The N adatom on the (111) surface of Al (No. 225) (unreconstructed stepped (332) surface, 13.1 Å wide terraces, close-packed B steps with triangular microfacets, N adsorbed in hcp hollows at the terrace center every 8.5 Å parallel to the step, each bound to 3 terrace Al) was studied in DFT-PBEsol (remark: not checked against measurements), where its energy relative to its best terrace site equals 0.12 eV.
the dissociation of MoP(PF3)2* into MoP(PF3)* and PF3* on Mo/N-terminated β-Mo2N(001) was studied in harmonic transition-state theory on r2SCAN+rVV10//rev-vdW-DF2 (remark: the same calculation in rev-vdW-DF2 missed its lab check on barriers; the barrier may be too low, as DFT didn't follow the whole path), where its log10 of the forward rate constant in s⁻¹ (200 °C) equals -0.8, its log10 of the forward rate constant in s⁻¹ (300 °C) equals 1.6, its log10 of the forward rate constant in s⁻¹ (400 °C) equals 3.4 and its log10 of the backward rate constant in s⁻¹ (300 °C, per site at unit coverages) equals 0.9.
Within binary-encounter-Bethe (BEB) theory on G0W0 levels//ωB97X-D3(BJ), gaseous Co(SiCl3)(CO)4 (name: tetracarbonyl(trichlorosilyl)cobalt) (remark: not checked against measurements) is found to have a peak total electron-impact ionization cross section of 26.9 Å² and an electron energy at the peak of the ionization cross section of 88 eV.
the bond scission of adsorbed CCHCHCHO that gives CCHCHCO* and H* on platinum (111) was studied in r2SCAN+rVV10//rev-vdW-DF2 (remark: not checked against measurements), where its reaction energy (each species adsorbed separately) equals -0.40 eV.
An O atom (bonded to 3 Ga; 3.61 Å from the defect) at interstitial H (charge -1; as a hydroxyl; nearest metals Ga at 2.4 Å, Ga at 2.4 Å, Ga at 2.5 Å, Ga at 3.0 Å and Ga at 3.2 Å) in amorphous Ga2O3 (a-Ga2O3) was studied in HSE06 on r2SCAN geometries (remark: such values missed their lab check; a learned potential made the glass; metals trap two of the electrons), where its quadrupole coupling C_Q of ¹⁷O equals 5.48 MHz.
the reaction H2* → 2 H* on Ir(211) precovered with 2.2 hfac per nm² (1.82 nm² cell, hfac: hexafluoroacetylacetonate) was studied in harmonic transition-state theory on optB88-vdW//rev-vdW-DF2 (remark: the same calculation in rev-vdW-DF2 missed its lab check on clean surfaces' barriers; any barrier to entering the layer is left out; the saddle is mainly another motion than the bond's breaking), where its log10 of the reaction probability per collision from the gas (300 °C, if the layer doesn't block it) equals -0.1.
Within RPBE//r2SCAN+rVV10, the reaction Cr(NMe2)* + F* + HNMe2(g) → Cr(NMe2)2* + HF(g) at a top Cr atom (originally bonded to 5 F) on fivefold site on the (01-12) surface of CrF3 (periodic surface cell, 1.27 nm² in area) (remark: not checked against measurements; a ligand is more a radical than an anion; a state may be metastable; another spin state is close in energy; electrons also move or pair; includes a change of distant moments; its electronic state is in doubt) is found to have a reaction energy of the ligand's uptake of 0.91 eV.
Hf on Al's site next to a vacancy of Al in α-Al2O3 (R-3c) (charge -3, spin 1/2, about C1 symmetry) was studied in r2SCAN on HSE06 geometries, where its net spin on all the Al atoms equals 0.04 electrons, its net spin on all the Hf atoms equals 0.67 electrons and its net spin on all the O atoms equals 0.29 electrons.
Within PBE0-D3(BJ)//ωB97X-D3(BJ), the vapor-phase conversion of Rh(CH2CHCH2)3 and Zn(C2H5)2 into Rh(CH2CHCH2)2(C2H5) and Zn(CH2CHCH2)(C2H5) by exchange of ligands (remark: not checked against measurements; the saddle lies below the separated products; part of the path wasn't followed, so the barrier may be higher; a lower saddle may exist) is found to have an activation enthalpy at 298 K (from separated reactants, singlet path) of 33.2 kJ/mol.
A missing O atom paired with a Ti-on-Zr substitution in baddeleyite (ZrO2) (+2 charge state, on the oxygen site with 3 zirconium neighbors between 2.05 and 2.16 Å) was studied in DFT-r2SCAN (remark: such values missed their lab check, which had only other elements), where its initial-state Zr 3d binding-energy shift from the perfect crystal (one atom 2.8 Å from the defect's centre) equals 0.44 eV, its initial-state Zr 3d binding-energy shift from the perfect crystal (one atom 3.3 Å from the defect's centre) equals 0.43 eV, its initial-state Zr 3d binding-energy shift from the perfect crystal (one atom 3.8 Å from the defect's centre, the lower in value of 2 sorts there) equals 0.29 eV, its initial-state Zr 3d binding-energy shift from the perfect crystal (one atom 3.8 Å from the defect's centre, the higher in value of 2 sorts there) equals 0.57 eV, its initial-state Zr 3d binding-energy shift from the perfect crystal (one atom 4.4 Å from the defect's centre) equals 0.15 eV and its initial-state Zr 3d binding-energy shift from the perfect crystal (one atom 5.4 Å from the defect's centre) equals 0.53 eV.
Within r2SCAN-D4//ωB97X-D3(BJ), an intermediate of the gas-phase ligand exchange Sc(N(CH3)2)3 + Zn(C2H5)2 → Sc(N(CH3)2)2(C2H5) + Zn(N(CH3)2)(C2H5) (on the singlet surface, new bonds made with the old ones still present) (remark: not checked against measurements) is found to have an enthalpy at 298 K relative to the separated reactants of -118.8 kJ/mol.
The reaction F(g) → F(surface) on initially unpassivated GaAs(110) with fluorine adsorbed to an areal density of 1.5 atoms/nm² (periodic surface cell, 1.35 nm² in area) was studied in RPBE//r2SCAN+rVV10 (remark: r2SCAN+rVV10 missed its lab check on metals; a rebuilt layer, which a real surface needn't reach), where its mean reaction energy (from zero up to this coverage) equals -3.83 eV.
Within HSE06-D3(BJ)//r2SCAN+rVV10 with a CCSD(T) cluster correction, the etch step (*O)SiF3 + HF(g) + NH3(g) → *OH + NH3(g) + SiF4(g) (HF breaking the last Si-O back bond, with NH3 as the proton's relay; once the site has reacted with 2 HF) on α-quartz SiO2(10-10) surface with 7.6 vicinal Si-OH groups per nm² (simulation box with 1.31 nm² in-plane area) (remark: r2SCAN+rVV10 missed its lab check on barriers; a higher saddle may lie on the way; a proton is already shared or passed in the adsorbed state) is found to have an activation barrier (from the adsorbed state) of 1.48 eV.
One impact of a neutral 50 eV Ar atom on bare monoclinic HfO2(-111) slab (incident at 75° from the normal, on a line that passes 0.52 Å from O at the top and 1.84 Å from Hf 0.9 Å below the top, slab at 0 K, depths below the host's highest atom, negative above it) was studied in r2SCAN molecular dynamics (remark: one trajectory, not a mean), where its gain in potential energy (at 0.8 fs) equals -0.02 eV, its gain in potential energy (at 5 fs) equals -0.03 eV, its gain in potential energy (at 9.2 fs) equals -0.03 eV, its gain in potential energy (at 13.4 fs) equals 0.00 eV, its gain in potential energy (at 17.6 fs) equals 0.01 eV and its gain in potential energy (at 21.7 fs) equals -0.01 eV.
An O atom (bonded to 2 Ga and 1 Zn; 3.43 Å from the defect) at interstitial H (charge +1; as a hydroxyl; nearest metals Ga at 2.4 Å, Zn at 2.4 Å, Ga at 2.6 Å, Ga at 3.1 Å and Ga at 3.3 Å) in amorphous Ga-Zn oxide (Ga:Zn = 2:1) was studied in DFT-r2SCAN (remark: such values missed their lab check; a learned potential made the glass), where its quadrupole coupling C_Q of ¹⁷O equals 5.29 MHz and its field-gradient asymmetry η equals 0.11.
Within r2SCAN+rVV10//rev-vdW-DF2, WO2_ad on the Si termination of tetragonal WSi2(112) already bearing O adatoms at an areal density of 12.1 nm⁻² (slab area 1.24 × 10⁻¹⁴ cm² per cell) (remark: the same calculation in rev-vdW-DF2 missed its lab check on clean surfaces; the surface itself rearranges; the layer rearranges into a higher form than its reference, and a lower one may exist; an adsorbed state may be short-lived; may include a further rebuilding of the surface) is found to have an adsorption energy (negative if bound) of -5.73 eV.